Simulation summary

Task: estimate the transition-state theory on r²SCAN+rVV10 (no better than guessing on published processes) result for the initial uptake of bis(ethylcyclopentadienyl)ruthenium after the inhibitor ethanol (100 Pa; a layer with a one-molecule gap in each cell wherever it stays) on bare Mo(110) versus methylated amorphous SiO2 (a model of SiOCH), with 2.8 Si-CH3 and 1.4 OH per nm² (precursor at 10 Pa) (remark: this method missed its lab check on sticking probabilities; first steps on ideal surfaces, not a film's selectivity; one patch of a glass that a learned potential made; the limits are for a further step that takes 1 s or no time; the slab may have a lower form; this approach missed its lab check on selectivity; uptake on Mo(110) is rough; uptake on SiOCH is rough).
Answer: minimum log10 ratio of the uptake rate on Mo(110) to that on SiOCH at 150 °C 10.4 and orders of magnitude by which uptake on Mo(110) is faster than on SiOCH at 150 °C, upper limit 14.3